Crystal & Symmetry & Method & Remark & Result \\
\hline
Pb2SnGeP4 & I-4 & PBEsol & doubtful: the gap is so narrow that the bands may be crossed or inverted & theoretical energy band gap 0.1 eV \\
Hf4Al2CB & P-3m1 & PBEsol & - & mean density of states in a window of roughly ±0.2 eV centred on EF 0.502 states/eV per atom; isotropic shear modulus μ (Hill approximation) 89.13 GPa; aggregate Young's modulus Y (VRH) 216.5 GPa; elastic modulus C11 249.1 GPa; elastic modulus C12 76.04 GPa; elastic modulus C13 61.89 GPa \\
Mg2ZnTe3 & P-3m1 & HSE06 & doubtful: it includes the strain energy of another functional's geometry & formation energy from the elements -0.7 eV/atom \\
Sn4Zn2SeTe5 & P3m1 & PET-OMat-S (machine-learned potential) & - & formation energy from the elements -0.3 eV/atom \\